* Mg7HfSn7GeF48 (No. 1): hybrid DFT (HSE06) calculated band gap 4.7 eV
* IrCu3 (No. 139): DFT (r2SCAN) mean atomic volume 12 A^3/atom
* CdSiAsP (No. 24): r2SCAN+rVV10 D_calc 4.58 g/cm3, E_compound − E_competing phases 6 meV atom⁻¹, E_coh per atom 3.42 eV atom⁻¹
* SrIn2P2 (No. 194): r2SCAN+rVV10 calculated band gap 0.8 eV
* Hf5O2N5 (No. 12): DFT (r2SCAN) shear elastic modulus 144 GPa, Young's modulus E 364 GPa
* Sc9Hf8Co15 (Fm-3m): DFT (r2SCAN) mean atomic volume 16 A^3/atom
* Cu13O7 (P-1): r2SCAN+U+rVV10 D_calc 6.23 g/cm3, E_compound − E_competing phases 30 meV atom⁻¹
* CaRe2O8 (P-3m1): r2SCAN+rVV10 formation energy -2.2 eV atom⁻¹
* Nb10Ge7(11-20) surface (No. 162): DFT (r2SCAN) electron work function 4.6 eV
* K3ScBr6 (R-3): r2SCAN+rVV10 mean atomic volume 35 A^3/atom
* cubic Laves phase HfW2: DFT (r2SCAN) net magnetization 0.0 μB per atom
* orthorhombic KCN (No. 59): DFT (r2SCAN) bulk modulus 18 GPa; vs measured: KCN (cubic, Fm-3m): bulk modulus 14.3 GPa (single crystal, 298 K, derived from single-crystal elastic constants)
* V2O5 (No. 164): G₀W₀@r2SCAN calculated lowest direct G₀W₀ quasiparticle gap including SOC 4.02 eV, calculated energy difference between the lowest direct and fundamental quasiparticle gaps (G₀W₀ including spin–orbit coupling) 0.05 eV
* Ga12SbAs2P9 (No. 8): r2SCAN+rVV10 formation energy -0.4 eV atom⁻¹
* MgS (No. 83), copper interstitial (Cu_i): DFT (r2SCAN) E_bind (single Cu interstitial) -0.34 eV, excess volume of the cell with one added Cu atom over the pristine cell -12.2 Å3, change in the cell's net magnetic moment due to a single copper interstitial 1 μ_B
* Na2Sr7O8 (No. 166): r2SCAN+rVV10 mean atomic volume 16 A^3/atom
* Mg2TiVRh4 (No. 227): DFT (PBEsol) mean atomic volume 14 A^3/atom
* PtGeTe (No. 29): r2SCAN+rVV10 mean atomic volume 21 A^3/atom
* Y18FeMo5O36 (P-3): r2SCAN+U D_calc 5.31 g/cm3, E_compound − E_competing phases 9 meV atom⁻¹
* Nb12InSnSi4C6 (No. 174): DFT (r2SCAN) bulk modulus 196 GPa
* Zr12Sn2RuO28(AsO4) (No. 121): DFT (r2SCAN) net magnetization 0.0 μB per atom
* FeCo2C (P-3m1): DFT (r2SCAN) D_calc 7.79 g/cm3, E_compound − E_competing phases 300 meV atom⁻¹, E_coh per atom 5.24 eV atom⁻¹, DOS(E_F) 0.43 per eV per atom
* Ag2BiBrF4 (C2/m), (10-1) surface: DFT (r2SCAN) surface energy γ 0.3 J/m^2
* AgZnInTe3 (No. 8): r2SCAN+rVV10 mean atomic volume 32 A^3/atom